formula & case & theory & remark & result \\
\hline
gaseous CH3CH2OCH3 & - & ωB97X-D3(BJ) & - & electric dipole magnitude 1.30 D \\
amorphous InGaZnO4 (cooled at 3 K/ps) & O atom (bonded to 1 In and 2 Ga; 2.63 Å from the defect) at interstitial H (charge -1; as H on metal; nearest metals Zn at 1.6 Å, Zn at 1.7 Å, Ga at 2.7 Å, In at 2.9 Å and In at 3.3 Å) & DFT-r2SCAN & such values missed their lab check; a learned potential made the glass; usually not the lowest form at this charge & NQCC C_Q for ¹⁷O 5.69 MHz; asymmetry parameter η of the electric field gradient tensor 0.53 \\
amorphous In-Zn oxide (In:Zn = 1:3) & O atom (bonded to 4 Zn; 3.07 Å from the defect) at an O vacancy (charge 0; the missing O was bonded to 2 In and 1 Zn; nearest metals Zn at 1.6 Å, In at 1.9 Å, In at 2.3 Å, Zn at 2.7 Å and Zn at 3.1 Å) & DFT-r2SCAN & not checked against measurements; a learned potential made the glass; it may ionize in a larger cell; with the core hole its sign may differ & O 1s binding energy shift without final-state effects, relative to the O average in the defect-free film 0.22 eV; O 1s BE shift (initial state only, same atom, defective minus pristine) 0.03 eV \\
F-terminated Si(100)-(2×1) (one F per dimer atom) & N atom (in N2, which has no bond to the surface; bonded to N; one of 2 alike) of reacted N2O (split into N2 (with no bond to the surface) and O (on Si)), coverage 0.85 per nm² & PBEsol ΔSCF on r²SCAN+rVV10 geometries & not checked against measurements; other products may be lower; less sure, as electrons probably drifted into a level that the hole pulls down & N 1s CLS vs. N-bonded N in gas-phase N$_{2}$O -0.26 eV \\
the gas-phase dissociative electron attachment e⁻ + Ti(NHMe)4 → Ti(NHMe)3⁻ + NHMe & - & ωB97M-V//ωB97X-D3(BJ) & not checked against measurements; a ground state's spin is unsure & 0 K thermochemical threshold energy 3.50 eV \\
bare (0001) face of ruthenium & reaction [C5H6O2]H* + Ti(NMe2)4 → [C5H6O2]Ti(NMe2)3* + HNMe2 (Ti(NMe2)4 = tetrakis(dimethylamido)titanium) at a full inhibitor layer of acetylacetone (enol) (bound by Hacac → C5H7O2* + ½ H2; 2.5 per nm²), 1.57 nm² cell, gas at 10 Pa & transition-state theory on optB88-vdW//r²SCAN+rVV10 & not checked against measurements; with estimated vibrations & common logarithm of the net per-site reaction rate in s⁻¹ at 150 °C, competition from other reactions ignored -0.4; common logarithm of the net per-site reaction rate in s⁻¹ at 250 °C, competition from other reactions ignored -1.7; common logarithm of the net per-site reaction rate in s⁻¹ at 350 °C, competition from other reactions ignored -2.5 \\
amorphous mixed oxide of indium, gallium and zinc in the atomic proportions 2:2:1 & O atom (bonded to 3 Zn at 1.85 to 1.93 Å), defect-free, quenched sample 3 & LAK on r²SCAN geometries & such values missed their lab check; a learned potential made the glass & NQCC C_Q for ¹⁷O -4.46 MHz \\
anatase-type TiO$_{2}$ with Ti-site co-doping by 1 Sc and 1 V per 8 formula units & lowest arrangement found, stress-free, space group P-42m & DFT (LDA) & not checked against measurements & computed E$_{g}$ 1.85 eV \\
lanthanum–cerium co-doped tetragonal HfO$_{2}$ (P42/nmc), on 6.25% and 3.12% of cation sites respectively, with 1.56% of O sites vacant as compensation & stress-free, one quasi-random Hf29La2CeO63 cell & DFT-PBEsol & the same calculation in r2SCAN+rVV10 missed its lab check; the tetragonal cell is distorted, and is tetragonal only on average & average low-frequency dielectric constant at constant strain 30.6; lowest eigenvalue of the clamped static dielectric tensor 25.8; ε$_{2}$^S (static, ε$_{1}$^S ≤ ε$_{2}$^S ≤ ε$_{3}$^S, principal values) 29.8; maximum principal value of the clamped static dielectric tensor (constant strain) 36.1 \\
hydroxylated ($\bar{1}$11) surface of monoclinic HfO$_{2}$ with 2.3 terminal OH/nm² and 2.3 bridging OH/nm² & band of the O-H stretch of hydrogen-bonded OH bonded to two Hf (2 modes per cell) at the reacting site before the step O-H* + HfCl4 → O-HfCl3* + HCl, 1.3 nm² cell & rev-vdW-DF2 & not checked against measurements & infrared band strength per cell for out-of-plane polarisation 73 km/mol \\
H/Cu(111) at a coverage of 13.7 atoms/nm² & recoil ejection of Cu from the surface, kick along the outward normal to the Cu atom, which has 9 Cu-Cu and 3 Cu-H bonds to the surface and lies 0.79 Å below the highest atom, 0.66 nm² cell at 0 K, one trajectory after a recoil of 5.653 eV & r²SCAN molecular dynamics & - & m(Cu) within the atomic spheres at t = 13.95 fs 0.00 μ_B; m(Cu) within the atomic spheres at t = 24.95 fs 0.00 μ_B; m(Cu) within the atomic spheres at t = 40.35 fs 0.00 μ_B; m(Cu) within the atomic spheres at t = 55.75 fs 0.00 μ_B; m(Cu) within the atomic spheres at t = 73.35 fs 0.00 μ_B; m(Cu) within the atomic spheres at t = 97.55 fs 0.00 μ_B \\
orthorhombic PdSi & (100) top surface, current along [010], single crystal with fully diffuse surfaces & r²SCAN + a Boltzmann size-effect model & not checked against measurements; its bulk resistivity comes from a calculation that missed its lab check & ρ$_{film}$ (5 nm, 295 K) 34.4 μΩ cm; ρ$_{film}$ (10 nm, 295 K) 25.7 μΩ cm; ρ$_{film}$ (20 nm, 295 K) 21.1 μΩ cm \\
Ti(NH2)CpCl3 adsorbed on N/Ti-terminated TiN(100) & - & RPBE//rev-vdW-DF2 & the same calculation in rev-vdW-DF2 missed its lab check & E$_{form}$ (ref. Ti(s), CH$_{4}$(g), HCl(g), NH$_{3}$(g), H$_{2}$(g)) 0.59 eV \\
the gas-phase dissociation GeH(OH)3⁻ → GeH(OH)2 + OH⁻ & - & ωB97M-V//ωB97X-D3(BJ) & not checked against measurements; the ion is at best metastable & 0 K dissociation energy 2.47 eV \\
Ca + Ba system (two neutral atoms in free space) & lowest electronic state found, spin-unrestricted & scalar-relativistic CCSD(T) & unlike r2SCAN's & net number of unpaired electrons at 1 Å 2; net number of unpaired electrons at 1.4 Å 2 \\
wurtzite GaN with Sc on 25% of the cation sites & (0001) film at +2% biaxial strain, one quasi-random Ga36Sc12N48 cell & r²SCAN+rVV10 & - & ECN of Ga 4.0; mean interatomic distance from Ga to its bonded neighbors 1.971 Å; ECN of Sc 4.0; mean interatomic distance from Sc to its bonded neighbors 2.095 Å; ECN of N 3.9; mean interatomic distance from N to its bonded neighbors 1.995 Å \\